First-principles data

Crystal  Space group  Theory  Calculated bandgap [eV]
CsK₃Au₂Sb₂  Pm  r²SCAN50  3.24